fluorine substituting for oxygen in amorphous indium gallium zinc oxide (In:Ga:Zn = 5:1:3), charge state +1, fluoride ion, F–In bond lengths 2.11 and 2.21 Å by r2SCAN (remark: a learned potential made the glass) -> highest defect-mode frequency in the harmonic, fixed-host approximation 395 cm-1, Bader charge q_Bader of that F -0.79 e
Si on Ta's site in amorphous Ta36Si14N50, mean over sites by r2SCAN (remark: not checked against measurements; a learned potential made the glass; only 1 site gave a value) -> ΔE_sub, reference: bulk Si, bulk Ta 1.04 eV
surface reaction CH₃CHCH₂(a) → CH₃CHCH(a) + H(a) on the N termination of ε-TaN(101̄1) by harmonic transition-state theory on r2SCAN+rVV10//rev-vdW-DF2 (remark: the same calculation in rev-vdW-DF2 missed its lab check on barriers) -> log10 kf(200 °C) in s⁻¹ 5.3, log10 kf(300 °C) in s⁻¹ 6.8, log10 kf(400 °C) in s⁻¹ 7.8, 300 °C reverse rate constant per site at unit coverages, log10(k/s⁻¹) 0.6, log10 of the probability of reaction per surface impingement from the gas at 300 °C 0.0
asymmetric 52.2° grain boundary (3 -4 0)/(2 -11 10) (Σ75) in fcc Cu by PBEsol (remark: not checked against measurements; may depend on the cell's size) -> γGB 0.97 J/m2
ZnO, Cu_Zn–F_O pair, charge 0, atom: O with 3 Zn at 1.93 to 1.94 Å and 1 Cu at 2.18 Å, 2.2 Å from the defect by HSE06 ΔSCF on r2SCAN geometries (remark: such values missed their lab check) -> binding-energy shift of the O 1s photoemission peak from its position in the defect-free material -0.70 eV
rutile TiO₂ with 4 Al_Ti and 2 V_O per 8-f.u. cell, most stable configuration found, fully relaxed cell, P1 symmetry by r2SCAN+rVV10 (remark: not checked against measurements; the rutile cell is probably only metastable) -> effective coordination number of Al 4.7, maximum displacement of aluminum atoms from their ideal sites 0.60 Å, maximum displacement of oxygen atoms from their ideal sites 0.43 Å
AuAl2 (Fm-3m), cleavage on the (100) plane, fluorite-type structure, cut between atomic planes 1.50 Å apart, with Al outermost on one side and Au on the other by r2SCAN+rVV10 on r2SCAN geometries (remark: not checked against measurements) -> relaxed W_sep (1×1 cell, total for the two surfaces) 3.72 J/m2, sum of the unrelaxed surface energies of the two cleavage faces (γ1 + γ2) 3.82 J/m2, maximum traction under rigid separation (estimated at the r2SCAN peak-traction opening) 21.1 GPa
the gas-phase ion-pair formation e⁻ + SnCl3(OPh) → SnCl2(OPh)⁺ (rearranged) + Cl⁻ + e⁻ by ωB97M-V//ωB97X-D3(BJ) (remark: not checked against measurements) -> thermodynamic threshold energy at 0 K 7.24 eV